Computed values

FeB-type HfSi by r²SCAN+rVV10 => formation energy per atom -0.88 eV per atom; vs experimental value: formation enthalpy -142 kJ/mol (298 K)